Simulation summary

At the rev-vdW-DF2 level, molybdenum tetrachloride (space group P-31m, trigonal) (remark: has imaginary modes; open d shells are described poorly without a U) shows an ω_max (no LO–TO splitting) of 397 cm^-1, a zero-point energy of 0.038 eV/atom and a S_vib at 298 K per mole of formula units of 155.1 J/(mol K).